free-standing (001) slab of polar orthorhombic (Pca21) ZrO₂ with 6 cation layers, polar axis [001], 1×2 slab with 2 OH⁻ added to the positively poled face and 2 H⁺ to the negatively poled face, 2 Zr replaced by La and 1 O removed per 53 Å² cell, La in the outermost cation layer of the positively poled face / PBEsol on r2SCAN+rVV10 geometries (remark: not checked against measurements) / dopant solution energy (source: hexagonal La₂O₃, sink: monoclinic ZrO₂) -0.681 eV per La
slab model of the tetragonal HfO₂ (101) surface (P42/nmc, free-standing, 6 cation layers), Miller indices referred to the 3.6 × 3.6 × 5.2 Å cell, 2 H₂O per face, 2 La_Hf + 1 V_O per 45 Å² surface cell, dopants in the middle layers / r2SCAN on r2SCAN+rVV10 geometries (remark: not checked against measurements; the doped film is only metastable) / dopant solution energy (source: hexagonal La₂O₃, sink: monoclinic HfO₂) -0.106 eV per La